Simulation summary

Compound	Space group	Method	Remark	Result
Zr4Co3Rh	Pm	r²SCAN	-	magnetic moment 0.02 μB/atom
Y<sub>6</sub>ZnAl	I4/mmm	r²SCAN	-	density 4.54 g/cm³
Sr<sub>2</sub>Ni<sub>2</sub>Ir	Immm	r²SCAN	-	interband ε2 (3 eV) 10; interband ε2 (5 eV) 4.9
Ni<sub>5</sub>InGa<sub>2</sub>	I4/mmm	r²SCAN	metallic, and in good metals electrons carry most of the heat	bulk over shear modulus 3.56; longitudinal sound speed 5.08 km/s; transverse sound speed 2.30 km/s; mean sound speed 2.59 km/s; Debye temperature 334 K; minimum lattice thermal conductivity 1.0 W/(m K)
TlScSe2	R-3m	r2SCAN+rVV10	-	electron density of states mass 3.5 m_e; effective density of conduction states at 300 K 1.6e+20 per cm³; distance to the next conduction band 0.04 eV; hole mass 0.26 m_e; hole density of states mass 0.32 m_e; effective density of valence states at 300 K 4.6e+18 per cm³
Ra<sub>3</sub>Bi<sub>2</sub>FeO<sub>9</sub>	P-3m1	r2SCAN+U	-	nearest neighbours (Fe–O) 2.05 Å; nearest neighbours (Bi–O) 2.16 Å; nearest neighbours (Ra–O) 2.99 Å
Au2PtAl	P4mm	r²SCAN	-	mean interband ε2 from 800 to 2500 nm 38
Nb<sub>2</sub>NiRh<sub>3</sub>	Cmmm	r²SCAN	metallic, and in good metals electrons carry most of the heat	bulk over shear modulus 2.79; longitudinal sound speed 5.86 km/s; transverse sound speed 2.88 km/s; mean sound speed 3.24 km/s; Debye temperature 396 K; minimum lattice thermal conductivity 1.1 W/(m K)
MnIrPdAl	I-4m2	r²SCAN	-	nearest neighbours (Ir–Al) 2.64 Å; nearest neighbours (Mn–Ir) 2.64 Å; nearest neighbours (Mn–Pd) 2.64 Å
W<sub>2</sub>MoTe<sub>2</sub>Se<sub>4</sub>	P3m1	r2SCAN shifted to the HSE06 gap+SOC	-	calculated onset above band gap 0.70 eV; onset of direct absorption at 10 per μm 1.77 eV; direct absorption at 589 nm 19 per μm; efficiency of an ideal solar cell 0.5 μm thick by direct absorption 10.6 %
AuAs<sub>2</sub>Te	P2/m	r²SCAN	-	elastic constant (C44) 31.9 GPa; elastic constant (C55) 40.9 GPa; elastic constant (C66) 53.5 GPa; elastic constant (C15) -11.1 GPa; elastic constant (C25) -29.7 GPa; elastic constant (C35) -1.6 GPa
Co7Ni2Ir	C2/m	r²SCAN	-	formation energy 0.04 eV/atom
SrLaSi2	Cmcm	r²SCAN	-	plasma frequency 2.08 eV; rms Fermi velocity 4.19 ×10⁵ m/s; resistivity times mean free path 49.4 ×10⁻¹⁶ Ω m²; lowest plasma frequency 1.83 eV; highest plasma frequency 2.48 eV; resistivity times mean free path along best axis 37.3 ×10⁻¹⁶ Ω m²
W<sub>3</sub>Mo	Fm-3m	r²SCAN	-	nearest neighbours (W–Mo) 2.74 Å; nearest neighbours (W–W) 2.74 Å
La<sub>2</sub>Co<sub>2</sub>Sn	C2/c	r²SCAN	-	states at the Fermi level 0.64 per eV per atom
LaFeGa	C2/m	r²SCAN	-	states at the Fermi level 0.50 per eV per atom